## Bi2Si3O6(BO3)2 (I213)
DFT-r2SCAN results
crystal density: 4.46 g/cm³
decomposition energy (negative if stable): 76 meV/atom
E_coh: 5.84 eV/atom

## Br1 Nb1 O2 (P4/nmm)
r2SCAN+rVV10 results
crystal density: 4.13 g/cm³
decomposition energy (negative if stable): 167 meV/atom
E_coh: 5.70 eV/atom